Simulation summary

Mg3Ba (P63/mmc) by LDA → density of states within about 0.2 eV of the Fermi energy 0.995 states/eV per atom
GaPt2Y (P63/mmc) by r²SCAN → density of states within about 0.2 eV of the Fermi energy 0.497 states/eV per atom
Mn2TiS6 (C2/m), 2D form, 1 layer by rVV10 → density of states within about 0.2 eV of the Fermi energy 0.238 states/eV per atom, electron spin polarization in an energy window around EF -36.44 %, maximum local spin moment 2.752 μ_B
Zr5Sc4(110) surface (I4/mmm), 6.7 Å film by LDA → density of states within about 0.2 eV of the Fermi energy 1.841 states/eV per atom
Ir8Co (I4/mmm), (100) surface, 8.0 Å film by HSE06 → density of states within about 0.2 eV of the Fermi energy 0.721 states/eV per atom, electron spin polarization in an energy window around EF 12.61 %, maximum local spin moment 2.313 μ_B
NiHfGe(10-10) surface (P63mc), 7.0 Å film by BEEF-vdW → density of states within about 0.2 eV of the Fermi energy 0.733 states/eV per atom
FeTi4(100) surface (I4/m), 10.6 Å film by HSE06 → density of states within about 0.2 eV of the Fermi energy 0.773 states/eV per atom
AlCo3(11-20) surface (P-6m2), 7.7 Å film by PBEsol → density of states within about 0.2 eV of the Fermi energy 0.975 states/eV per atom, electron spin polarization in an energy window around EF -57.75 %, maximum local spin moment 1.857 μ_B
ZnHf2Si(010) surface (P21/m), 9.2 Å film by PBEsol → density of states within about 0.2 eV of the Fermi energy 0.852 states/eV per atom
WTi2Si2(100) surface (P4/mbm), 9.7 Å film by HISS+SOC → density of states within about 0.2 eV of the Fermi energy 0.408 states/eV per atom
Cu9Ag(100) surface (Cmmm), 5.5 Å film by PBEsol → density of states within about 0.2 eV of the Fermi energy 0.340 states/eV per atom
LaTaGe (P4/nmm), (100) surface, 4.0 Å film by r²SCAN+SOC → density of states within about 0.2 eV of the Fermi energy 0.927 states/eV per atom
ZnRh2Mg2 (P4/mbm) by r²SCAN (remark: doubtful) → density of states within about 0.2 eV of the Fermi energy 0.594 states/eV per atom
ordered Hf0.5Zr0.5Se0.5Te1.5 (Cm), 2D form, 2 layers by SCAN+rVV10 → density of states within about 0.2 eV of the Fermi energy 0.147 states/eV per atom
Ni2Ce2Mg(100) surface (P4/mbm), 11.2 Å film by r²SCAN (remark: doubtful: the cell isn't fully relaxed) → density of states within about 0.2 eV of the Fermi energy 1.464 states/eV per atom, electron spin polarization in an energy window around EF 36.32 %, maximum local spin moment 0.953 μ_B
TaSeTe (P3m1), 2D form, 4 layers by rVV10 → density of states within about 0.2 eV of the Fermi energy 0.683 states/eV per atom
MgLa2Ga2, (100) film, about 8 Å thick (on the ordered crystal's own axes), with Si for the outermost Ga by PBEsol → density of states within about 0.2 eV of the Fermi energy 0.806 states/eV per atom
L10 IrV(101) surface (P4/mmm), 8.7 Å film by PBEsol → density of states within about 0.2 eV of the Fermi energy 0.964 states/eV per atom
Pd8As2P(100) surface (C2/m), 20.2 Å film by optB88-vdW → density of states within about 0.2 eV of the Fermi energy 0.410 states/eV per atom
SnAuPd4 (C2/m) by PBEsol → density of states within about 0.2 eV of the Fermi energy 0.425 states/eV per atom, modulus of rigidity (Hill average) 48.27 GPa, E_Hill 133.0 GPa, ν_VRH 0.378, longitudinal acoustic velocity (polycrystalline average) 4.338 km/s, speed of sound (shear waves, polycrystal) 1.923 km/s
Ni2Fe3Mn(001) surface (C2/m), 10.4 Å film by PBEsol (remark: doubtful) → density of states within about 0.2 eV of the Fermi energy 1.048 states/eV per atom, electron spin polarization in an energy window around EF -13.58 %, maximum local spin moment 3.440 μ_B
Sn2La2Sr(100) surface (P4/mbm), 9.0 Å film by LDA → density of states within about 0.2 eV of the Fermi energy 1.089 states/eV per atom
NiPt3Fe4(110) surface (P4/mmm), 7.5 Å film by HSEsol (remark: doubtful: the cells may be in different spin or electronic states, so their differences needn't come from the stated change) → density of states within about 0.2 eV of the Fermi energy 0.306 states/eV per atom, electron spin polarization in an energy window around EF -38.92 %, maximum local spin moment 3.520 μ_B
PdBaSbO6(11-20) surface (P312), 10.5 Å film by PBEsol → density of states within about 0.2 eV of the Fermi energy 0.890 states/eV per atom